Mn2Pd7Au3 (Fmmm) | r2SCAN | largest on-site spin moment (sphere-integrated) 4.27 μB
KPbCuCl6 (C2) | r2SCAN+rVV10 shifted to the HSE06 gap | calculated absorption onset relative to the band gap 0.14 eV | photon energy at which the direct absorption coefficient reaches 10 μm⁻¹ 1.01 eV | direct absorption coefficient at 589 nm 5.7 per μm | ideal solar cell efficiency η (thickness L = 0.5 μm, direct absorption) 15.4 %
Hf3AlB4 (Pmmm) | r2SCAN | worst-axis resistivity scaling figure of merit ρ_0 × λ 26.6 ×10⁻¹⁶ Ω m²
CaZrRuO6 (P-31c) | r2SCAN | Curie temp. 224 K | T_MF 286 K | asymptotic Curie temperature 286 K | energy width of the spin-wave spectrum 101 meV
PbGeS3 (P2_1/c) | r2SCAN+rVV10 | elastic constant C11 37.6 GPa | elastic constant C12 15.4 GPa | elastic constant C13 15.5 GPa | elastic constant C22 38.9 GPa | elastic constant C23 23.7 GPa | elastic constant C33 71.8 GPa
PbOsF7 (P-1) | r2SCAN+rVV10 | m*_h (16° off [01−1]) 22 m_0 | valence-band hole effective mass at an angle of 27° to a 34 m_0 | m*_h (20° off [111]) 42 m_0
Ba2PdCu3Ge4 (P-4m2) | r2SCAN | wavelength of the reflectance dip 460 nm | minimum reflectance of the dip 32 %
AgOCN (P2_1/m) | r2SCAN+rVV10 | energy offset between the first and second valence bands 0.19 eV